Calculated properties

Q: What does r²SCAN+rVV10 give for PbCdI3 (10-12) in P-31m, #162?
A: The surface formation energy is 0.0 J/m^2.

Task: estimate the r²SCAN+rVV10 result for PbCdBr3 (0001) in P-3m1, #164.
Answer: surface formation energy 0.1 J/m^2

Task: estimate the r2SCAN result for the (0001) surface of Cs2Pt3CdTl4 in P6/mmm.
Answer: surface formation energy 0.0 J/m^2

Task: estimate the r2SCAN result for the (110) surface of Ba2Pd2Al in Fdd2.
Answer: surface formation energy 0.6 J/m^2

Task: estimate the r²SCAN+rVV10 result for the (001) surface of BeIn2S4 in P21/m.
Answer: surface formation energy 0.2 J/m^2

Q: What does r²SCAN+rVV10 give for the (011) surface of ThSe2 in Pnma?
A: The surface formation energy is 0.7 J/m^2.

Task: estimate the r2SCAN result for ThTl3 (110) in Pm-3m, #221.
Answer: surface formation energy 0.9 J/m^2

Q: What does r²SCAN+rVV10 give for LaWN3 (100) in Pna2_1, #33?
A: The surface formation energy is 1.8 J/m^2.

Task: estimate the r2SCAN result for Nb3Ru2CuSn3 (110) in Imm2, #44 (remark: may be polar).
Answer: surface formation energy 1.9 J/m^2

Task: estimate the PBE result for the (111) surface of AuBe2 in Fd-3m (another cut).
Answer: surface formation energy 1.5 J/m^2

Q: What does r²SCAN+rVV10 give for PtIrCl7F (11-1) in C2, #5 (remark: may be polar)?
A: The surface formation energy is 0.3 J/m^2.

Q: What does r2SCAN give for CrIr (001) in Pmma, #51 (non-spin-polarized)?
A: The surface formation energy is 2.6 J/m^2.

Task: estimate the r2SCAN result for Ba2PdH (001) in I4_1/amd, #141.
Answer: surface formation energy 0.4 J/m^2

Q: What does r2SCAN give for BaPt5 (30-31) in P6/mmm, #191?
A: The surface formation energy is 1.5 J/m^2.

Task: estimate the r2SCAN result for Tl2Ta2O7 (110) in Fd-3m, #227 (terminated at a different atomic plane).
Answer: surface formation energy 1.1 J/m^2

Q: What does r²SCAN+rVV10 give for TlSc2InS4 (0001) in P-6m2, #187?
A: The surface formation energy is 0.2 J/m^2.